Computed values

crystal  space group  case  functional  average displacement of first-nearest-neighbor atoms away from the defect site [Å]  displacement d_max of the most displaced host atom [Å]
InGaN2  No. 160  neutral N vacancy defect (next to 1 Ga and 3 In), 28-atom simulation cell  GGA-PBEsol  -0.084  0.176
NbVO5  No. 8  neutral Nb on the vanadium site, 28-atom simulation cell  r²SCAN  0.100  0.175
Pb5S2Se3  C2/m  neutral Pb-on-Se antisite (site 1 of 2), 30-atom cell  r²SCAN  0.052  0.128
Ga2NAs  No. 156  neutral N vacancy defect, 36-atom simulation cell  GGA-PBE  -0.237  1.618
NaBiSSe  R3m  neutral Bi vacancy, 28-atom cell  GGA-PBEsol  0.174  0.264
AlGaN2  P3m1  neutral Al-on-Ga antisite, 36-atom cell  LDA  -0.043  0.051
Nb4CoP  No. 124  neutral Nb vacancy defect, 24-atom simulation cell  GGA-PBE  -0.017  0.167
wurtzite BP  P63mc  neutral B-on-P antisite, 48-atom cell  GGA-PBEsol  -0.144  0.145
GaAl2As3  No. 156  neutral Ga vacancy defect, biaxially strained by +1% in the (0001) plane ({111} in cubic notation), cell of 54 atoms  GGA-PBEsol  -0.167  0.306
Si6GeC5  No. 157  neutral Si on the C site (site 1 of 2), 36-atom simulation cell  GGA-PBE  0.265  0.290
Al3PAs2  No. 156  neutral P vacancy defect, 24-atom simulation cell  r²SCAN  -0.134  0.459
Al4P3As  No. 38  neutral Al on the As site, 32-atom simulation cell  GGA-PBE  0.099  0.131
LaAl2Ge2  No. 164  neutral La vacancy defect, (0001)-oriented, in-plane biaxial strain of -1.5%, supercell size 45 atoms  GGA-PBEsol  -0.093  0.101
Mg2ZnO3  P-3m1  neutral Mg-on-Zn antisite, 48-atom cell  r²SCAN  -0.022  0.022
rhombohedral BaTiO3  R3m  neutral Ba vacancy, 35-atom cell  GGA-PBEsol  0.041  0.079
FeBr3  R-3  neutral Fe vacancy, under -2.4% of biaxial strain in the (0001) plane, 32-atom cell  rVV10  0.025  0.231
Al8As7Bi  Pmm2  neutral Al vacancy (site 3 of 6), 32-atom cell  GGA-PBEsol  -0.201  0.287
SnSi3Ge4  No. 215  neutral Si on the Ge site, 32-atom simulation cell  r²SCAN  -0.034  0.034
Mg2Sc  P63/mmc  neutral Mg vacancy, 24-atom cell  r²SCAN  -0.003  0.040
Hf4CN3  Pm-3m  neutral Hf vacancy (next to 6 N), 32-atom cell  r²SCAN  0.092  0.092
TaWMoP3  No. 156  neutral Mo on the W site, 24-atom simulation cell  LDA  -0.003  0.006
In2Ga3As3Sb2  No. 8  neutral Sb on the In site (next to 1 As and 3 Sb), 30-atom simulation cell  GGA-PBEsol  0.094  0.288
InAlN2  P3m1  neutral N vacancy (next to 1 Al and 3 In), 36-atom cell  GGA-PBE  -0.061  0.251
WGeSi  No. 107  neutral Ge vacancy defect, (001)-oriented, in-plane biaxial strain of -1%, supercell size 27 atoms  GGA-PBE  -0.037  0.224
Si2CGe  No. 160  neutral Ge on the Si site (next to 4 C), 32-atom simulation cell  GGA-PBEsol  0.075  0.081
HfTiC2  No. 123  neutral Ti on the Hf site, 32-atom simulation cell  r²SCAN  -0.040  0.041
Ti3HfCN3  No. 160  neutral N on the C site, 32-atom simulation cell  GGA-PBE  0.011  0.020
Ta2Nb4AsP5  No. 8  neutral Nb on the Ta site (site 2 of 2), 36-atom simulation cell  GGA-PBE  -0.001  0.005
In2GaAs2Sb  No. 156  neutral Sb on the As site (site 2 of 4), 36-atom simulation cell  GGA-PBEsol  0.133  0.136
Zr2SeTe3  No. 156  neutral Se vacancy defect, 24-atom simulation cell  PBE+D3(BJ)  0.049  0.049
GeSSe  No. 156  neutral S vacancy defect (site 2 of 2), 24-atom simulation cell  PBE+D3(BJ)  0.063  0.486
Ag6InSn  P4/mmm  neutral Ag vacancy (next to 8 Ag and 4 Sn), 32-atom cell  GGA-PBEsol  -0.035  0.061